DFT results

1. Al<sub>3</sub>SbAs<sub>2</sub> [Cm, monoclinic]: HSE03 calculated band-gap energy 1.66 eV